elementary step O3* ⟶ O2* + O* on a Rh(111) surface precovered with hexafluoroacetylacetonate at 1.3 nm⁻², 1.57 nm² cell, hfac: hexafluoroacetylacetonate by RPBE//rev-vdW-DF2 (remark: no saddle, as the path falls straight to the products; a reactant or product has no intact minimum) -> E_max(proposed path) − E(separately adsorbed products) 2.29 eV, E_max(proposed path) − E(gas-phase reactant) -1.70 eV
N2O(ads) → N2(ads) + O(ads) on Mo(110) at a N(CH3)2 precoverage of 4.5 nm⁻², slab area 1.12 × 10⁻¹⁴ cm² per cell by RPBE//rev-vdW-DF2 (remark: the barrier may be far too high, as the path may not begin at the reactant's lowest pose; the barrier may be far too high, as the top wasn't joined to the reactant; no saddle, as the path falls straight to the products) -> E_max(proposed path) − E(separately adsorbed products) 3.58 eV
reaction IrF* → Ir* + F* on Al/Ir-terminated IrAl(110) precovered with 15.6 Al per nm², slab area 1.02 × 10⁻¹⁴ cm² per cell by r2SCAN+rVV10//rev-vdW-DF2 (remark: the same calculation in rev-vdW-DF2 missed its lab check on clean surfaces' barriers; the surface itself rearranges; no saddle, as the path falls straight to the products) -> E_max(proposed path) − E(separately adsorbed products) 0.86 eV